[r2SCAN] Pt2Cu2Ga (I4/mmm): crystallographic density D_x = 14.47 g/cm3, ΔE vs. competing phases = 69 meV/atom, cohesion energy = 4.76 eV atom⁻¹, Fermi-level density of states = 0.209 per eV per atom
[r2SCAN] InAlSiO4 (R3c): crystallographic density D_x = 3.35 g/cm3, cohesion energy = 5.81 eV atom⁻¹
[r2SCAN] Lu3Sc3Ru2 (C2): crystallographic density D_x = 8.03 g/cm3, ΔE vs. competing phases = 36 meV/atom, cohesion energy = 5.05 eV atom⁻¹, Fermi-level density of states = 0.76 per eV per atom
[r2SCAN+rVV10] PrOBr (praseodymium oxybromide) (P4/nmm): crystallographic density D_x = 6.33 g/cm3, ΔE vs. competing phases = -163 meV/atom
[r2SCAN] CaMgCd2 (Fm-3m): crystallographic density D_x = 5.02 g/cm3, ΔE vs. competing phases = 1 meV/atom, cohesion energy = 1.76 eV atom⁻¹, Fermi-level density of states = 0.52 per eV per atom
[r2SCAN] LiCoF4 (Cmmm): crystallographic density D_x = 3.75 g/cm3, ΔE vs. competing phases = -22 meV/atom, cohesion energy = 4.17 eV atom⁻¹
[r2SCAN+rVV10] Cu2MgGeSe4 (I-4): crystallographic density D_x = 5.02 g/cm3, ΔE vs. competing phases = 32 meV/atom, cohesion energy = 3.68 eV atom⁻¹
[r2SCAN+rVV10] K2Li2Be3F10 (Fdd2): crystallographic density D_x = 2.35 g/cm3, ΔE vs. competing phases = 19 meV/atom, cohesion energy = 4.88 eV atom⁻¹
[r2SCAN+rVV10] Cd3O(OH)4 (P-3m1): crystallographic density D_x = 5.59 g/cm3, ΔE vs. competing phases = 22 meV/atom, cohesion energy = 3.49 eV atom⁻¹
[r2SCAN] A-type yttrium oxide: crystallographic density D_x = 5.54 g/cm3, ΔE vs. competing phases = 55 meV/atom, cohesion energy = 7.17 eV atom⁻¹; vs measured: Y2O3 (Ia-3): density 5.01 g/cm³ (298 K); Y2O3 (cubic, Ia-3): cohesive energy 7.27 eV per atom (atomization enthalpy at 298 K, thermochemical cycle)
[r2SCAN] TlBC4N4 (I41/a): crystallographic density D_x = 2.98 g/cm3, ΔE vs. competing phases = 487 meV/atom, cohesion energy = 5.58 eV atom⁻¹; vs measured: density 2.895 g/cm³ (tetragonal, calculated from X-ray cell)
[r2SCAN] LiFeIr2 (P4/mmm): crystallographic density D_x = 14.78 g/cm3, ΔE vs. competing phases = 124 meV/atom, cohesion energy = 5.24 eV atom⁻¹, Fermi-level density of states = 0.68 per eV per atom
[r2SCAN] BeTh(BO3)2 (C2/c): crystallographic density D_x = 5.77 g/cm3, ΔE vs. competing phases = -29 meV/atom, cohesion energy = 7.09 eV atom⁻¹
[r2SCAN] LuAlF6 (P4_2/mcm): crystallographic density D_x = 6.02 g/cm3, ΔE vs. competing phases = 75 meV/atom, cohesion energy = 5.70 eV atom⁻¹
[r2SCAN+rVV10] demicheleite-(I) (bismuth sulfoiodide) (Pnma): crystallographic density D_x = 6.59 g/cm3, ΔE vs. competing phases = -21 meV/atom, cohesion energy = 2.86 eV atom⁻¹; vs measured: density 6.75 g/cm³ (paraelectric phase I, X-ray density)
[r2SCAN] Tl2TeO3 (thallium tellurite) (P2_1/c): crystallographic density D_x = 7.56 g/cm3, ΔE vs. competing phases = -21 meV/atom, cohesion energy = 3.48 eV atom⁻¹
[r2SCAN+rVV10] SrGaSbSe4 (Ama2): crystallographic density D_x = 5.00 g/cm3, ΔE vs. competing phases = 69 meV/atom, cohesion energy = 3.65 eV atom⁻¹
[r2SCAN] Tl3WO3F3 (R3): crystallographic density D_x = 8.11 g/cm3, ΔE vs. competing phases = -12 meV/atom, cohesion energy = 4.62 eV atom⁻¹
[r2SCAN] NaLi2PS4 (Pna2_1): crystallographic density D_x = 1.81 g/cm3, ΔE vs. competing phases = 28 meV/atom, cohesion energy = 3.49 eV atom⁻¹
[r2SCAN+rVV10] Cs6HgTe4 (P6_3mc): crystallographic density D_x = 4.68 g/cm3, cohesion energy = 2.54 eV atom⁻¹
[r2SCAN] KIrSeS (P3m1): crystallographic density D_x = 6.53 g/cm3, ΔE vs. competing phases = -32 meV/atom, cohesion energy = 4.17 eV atom⁻¹
[r2SCAN] NaVO3 (Ama2): crystallographic density D_x = 2.74 g/cm3, cohesion energy = 5.27 eV atom⁻¹; vs measured: NaVO3 (β, metamunirite, Pnma): density 2.877 g/cm³ (synthetic, specific gravity)
[r2SCAN+rVV10] Cu2ZnSiTe4 (Amm2): crystallographic density D_x = 5.76 g/cm3, ΔE vs. competing phases = 64 meV/atom, cohesion energy = 3.25 eV atom⁻¹, Fermi-level density of states = 0.20 per eV per atom; vs measured: Cu2ZnSiTe4 (tetragonal): density 5.795 g/cm³ (from X-ray cell)
[PBEsol] ScGa2Al3 (P4/mmm): crystallographic density D_x = 4.43 g/cm3, Fermi-level density of states = 0.46 per eV per atom